DFT results

## 3C-SiC (F-43m), Mg atom occupying a Si lattice site (MgSi), minimum-energy configuration at every charge state
DD-r2SCAN results
remark: not checked against measurements
ε(-/2-) − Ev: 1.44 eV
pressure coefficient of ε(-1/-2) − EV: 3 meV/GPa
pressure coefficient of the depth of the (-1/-2) charge transition level below the conduction band edge: -4 meV/GPa

## MgAl2O4 spinel, H interstitial (H_i)
r2SCAN with HSE06 band edges results
remark: a lower state may be missing
zero-phonon line energy E_ZPL for capture of a hole by the defect with charge -1: 4.78 eV
E_rel (h⁺ capture at q = -1): 1.57 eV
⟨ħω⟩ (h⁺ capture, initial q = -1): 77 meV
lower-bound estimate of the Huang–Rhys parameter S for hole trapping in charge state -1: 20.3
classical activation energy for non-radiative capture of a hole by the defect with charge -1: 1.64 eV
luminescence band width at 300 K for capture of a hole by the defect with charge -1: 0.86 eV

## bcc V
RPBE results
a-axis lattice constant: 3.0211 angstrom
expt.: a = 3.04 Å (bcc, 298 K)

## CsCl-type ScRu
PBEsol + Boltzmann transport results
remark: the same calculation in r2SCAN missed its lab check
electron mean free path at 295 K, ρλ/ρph: 7.56 nm
λe (current-weighted, T = 295 K): 9.18 nm

## transformation of surface-bound Ti(NH)I3 into surface-bound Ti(HI)NI2 on the nitrogen/titanium-terminated (100) face of TiN
rev-vdW-DF2 results
remark: this method puts whole depositions too far uphill; a bond is so stretched that an adsorbate may be little more than its pieces
ΔE_rxn (species adsorbed separately): 2.25 eV

## electron-impact ion-pair formation from gas-phase CH2OH giving HOCH⁺ and H⁻, parent molecule: hydroxymethyl radical
B2GP-PLYP-D3(BJ)//ωB97X-D3(BJ) results
remark: not checked against measurements
thermodynamic threshold energy at 0 K: 11.74 eV

## H2S adsorbed on an amorphous HfO2 surface carrying 6.7 F per nm², not dissociated, surface concentration 0.84E14 cm-2
r2SCAN+rVV10 results
remark: not checked against measurements; one small patch, and a learned potential made the glass; the surface is metastable, as it has a lower form
energy of adsorption, negative when adsorption is favorable: -0.89 eV

## amorphous SiCN:H dielectric whose H atomic fraction is 21% (represented by Si46N32C26H28), reaction Si-H + HF → Si-F + H2 of one molecule with one Si-H bond, at one 1.49 Å bond picked as typical, with the attacked Si bonded to H at 1.49, N at 1.87, C at 1.88 and C at 1.98 Å, and the leaving H to 1 Si, at the transition state
r2SCAN+rVV10 results
remark: the glass is a bond-switching model
Bader charge on Si at the site of attack: 2.78 e
Bader charge of the leaving hydrogen: -0.48 e
net atomic charge of the molecule's F from Bader analysis: -0.78 e
Bader charge q(H) of the transferred atom: 0.43 e

## Si, Pt-Na pair (Pt_Si–Na_i), total magnetic moment 0 μB for q = +1 and 1 μB for q = 0
r2SCAN results
remark: the spin is unsure; the carrier changes its orbital on the way; such barriers missed their lab check, and real ones can be far lower
electron capture barrier from Marcus theory (initial charge state +1): 0.19 eV

## amorphous MoO3 with 4.1 OH/nm² (model of the native oxide on Mo), MoO2Cl2 adsorbed on a full inhibitor layer of (dimethylamino)trimethylsilane (bound by SiMe3(NMe2) + H* → SiC3H9* + C2H7N; 2.7 per nm²), less one molecule per cell,, 1.46 nm² periodic slab model
r2SCAN+rVV10 results
remark: one patch of a glass that a learned potential made
shortest distance from the molecule's Mo to the surface's O: 2.47 angstrom
vertical distance of the precursor's Mo above the undisturbed layer's highest heavy atom: -2.4 angstrom
net charge of the adsorbed molecule by Bader charge analysis: -0.02 e

## [TiF3(OH)(H2O)2](aq) + HF(aq) = [TiF4(H2O)2](aq) + H2O
ωB97M-V/SMD//B3LYP-D4 with 12 explicit outer waters plus a DLPNO-CCSD(T) correction found without them results
remark: not checked against measurements, and ωB97M-V/SMD's mean absolute error on binding constants is 1.8 log units
logarithm of the equilibrium constant (log_10 K) at 25 °C: 5.0

## HfO2 (polar orthorhombic, No. 29) doped with Mg and Ta on 6.25% and 12.5% of the cation sites respectively, fully relaxed, single Hf26Ta4Mg2O64 SQS
r2SCAN+rVV10 results
εr^S (static, mean): 22.1
ε11^S (static, a = long axis): 19.6
static relative permittivity εr along the b axis at constant strain: 24.0
ε33^S (static, polar axis c): 22.7

## clean (111) surface of iridium, Se atom (bonded to 3 Ir of the surface) of reacted H2Se (split into Se (on Ir) and 2 × H (on Ir)), adsorbed at an areal density of 0.98/nm²
PBEsol ΔSCF on r2SCAN+rVV10 geometries results
remark: not checked against measurements; other products may be lower
ΔBE(Se 3d5/2) vs. Se bonded to 2 H in gas-phase H2Se, after adding the work function Φ of the adsorbate-free surface: -2.26 eV

## free-standing (111) slab of polar orthorhombic (Pca21) ZrO2 with 5 cation layers, c-axis polarization, 46 Å² cell, 2 H2O added to each surface, 1 H⁺ relocated from the positively poled to the negatively poled surface
r2SCAN+rVV10 results
remark: not checked against measurements; sensitive to the arrangement of H
E_vac(P+ face) − E_vac(P− face): -0.48 eV
shift in bulk-based ionization potential from the bare-slab value (averaged over both surfaces): -1.10 eV

## 2H-MoS2 (P63/mmc), interstitial Fe
HSE06 results
remark: a lower state may be missing; this method missed its lab check on levels
zero-phonon transition energy for electron capture by the q = +2 defect: 0.98 eV
Franck-Condon shift dFC for capture of an electron by a center of charge +2: 0.09 eV
emission peak energy for radiative electron capture in charge state +2: 0.89 eV
300 K emission peak width (FWHM) for capture of a CBM electron by the +2 charge state: 0.17 eV

## gaseous [GaMe3]2
PBE0-D3(BJ) results
smallest Ga-C interatomic distance, central atom to ligand: 1.959 angstrom
d_max(Ga-C), center to ligand: 2.203 angstrom
intrinsic atomic orbital charge on the central Ga: 0.83 e
QTAIM charge on the central Ga: 1.33 e
distance between the two central atoms: 2.559 angstrom

## aqueous cleavage of the Si-O bond of Si(OH)2-O in the ring Si(OH)2O(Si(OH)2O) (a cluster model of strained SiO2) by acid hydrolysis with H3O⁺, associative attack at 1 molar etchant, with 3 more water molecules included explicitly
PBE0-D3(BJ)/SMD//B3LYP-D4 results
remark: this method missed its lab check; probably too high, as the hydronium must stay beside the bond
reactant-complex free energy at 25 °C, referenced to the free reactants: 25.9 kJ/mol
ΔG of TS1 for Si-O bond formation at 25 °C with respect to the separate reactants: 36.8 kJ/mol
Gibbs free energy of the intermediate (adduct) relative to the separated reactants at 25 °C: 35.8 kJ/mol
Gibbs free energy change from the separated reactants to the product complex at 25 °C: -56.9 kJ/mol

## intermetallic TaBe2 (Fd-3m), r²SCAN geometry
HSE06 results
specific Sharvin conductance, (001) plane: 0.428 ×10¹⁵ S/m²
specific Sharvin conductance, (110) plane: 0.442 ×10¹⁵ S/m²
specific Sharvin conductance, (111) plane: 0.454 ×10¹⁵ S/m²

## one Ru atom on a substrate-free 1T-SnS2 single layer with an isolated S vacancy in the upper atomic plane of S
r2SCAN+rVV10 results
remark: not checked against measurements; from below, a trap on the path costs more to leave
energy barrier for penetration through the sheet from above, measured from the landing site: 1.73 eV
crossing barrier from the lower face to the upper face, with the landed adatom as initial state: 1.71 eV

## ordered Hf0.5Zr0.5O2 (P21), Zn atom occupying a Hf lattice site (ZnHf), ordered alloy, at the chemical-potential limit that minimizes the defect formation energy, μ_Zn = -2.18 eV and μ_Hf = -9.21 eV referenced to the elements
r2SCAN with HSE06 band edges results
remark: not checked against measurements
formation energy at the VBM for charge state 0: 3.43 eV
formation energy at the VBM for charge state -2: 5.94 eV
E_form (EF at midgap): 0.23 eV

## amorphous In-Ga-O with In:Ga = 1:2, O atom (of a hydroxyl; neighbours In at 2.11 Å (which has 6 O), In at 2.24 Å (5 O); H at 0.976 Å; 0.98 Å from the defect) at interstitial H (charge -1; as a hydroxyl; nearest metals In at 2.6 Å, In at 2.7 Å, Ga at 2.9 Å, Ga at 3.0 Å and Ga at 3.2 Å)
HSE06 on r2SCAN geometries results
remark: such values missed their lab check; a learned potential made the glass; metals trap two of the electrons, and in HSE06 such forms are almost never as stable as charge +1; includes a lasting rearrangement of the glass; the sign means little, as η is near 1
¹⁷O quadrupolar coupling constant C_Q: 6.23 MHz
EFG tensor asymmetry: 0.85

## Ti(C6H6)2(g) + 2 SiH2I2(g) → TiSi2(s) + 2 C6H6(g) + 4 HI(g)
r2SCAN+rVV10//rev-vdW-DF2 results
remark: this method missed its lab check, putting depositions too far uphill
electronic energy change of the reaction, ΔE: 1.00 eV
Gibbs free energy change at 200 °C for gaseous reactants and products each at 1 bar: -0.87 eV
Gibbs free energy change at 300 °C for gaseous reactants and products each at 1 bar: -1.23 eV
Gibbs free energy change at 400 °C for gaseous reactants and products each at 1 bar: -1.59 eV

## pre-reaction complex of the gas-phase ligand exchange SiH(CH3)3 + BH3 → SiH2(CH3)2 + BH2CH3, multiplicity: singlet
ωB97X-D3(BJ) results
B–C distance (bond formed in the reaction): 3.17 angstrom
Mayer bond order for the boron–carbon bond established in the course of the reaction: 0.00

## gaseous TaCl4(NHtBu)⁻, doublet, anion of: (tert-butylamido)tetrachlorotantalum
ωB97X-D3(BJ) results
shortest distance from the central tantalum atom to a ligand chlorine atom: 2.362 angstrom
maximum Ta–Cl distance (central atom to ligand): 2.438 angstrom
distance between Ta and N: 1.962 angstrom
smallest chlorine–tantalum–chlorine angle: 89 degrees
largest ∠Cl–Ta–Cl: 176 degrees
smallest angle between Ta–Cl and Ta–N bonds at the same Ta atom: 85 degrees